Simulation summary

N at a subsurface interstitial site of Mo(100) (most favorable subsurface site in the 2.15–4.3 Å depth range for the most weakly adsorbed atom at a coverage of 10.1 N atoms per nm² (8 per supercell), the rest left on the surface) was studied in BEEF-vdW on rescaled rev-vdW-DF2 geometries (remark: the same calculation in rev-vdW-DF2 missed its lab check on pure metals), where its energy relative to the adsorbed state N* equals 2.16 eV.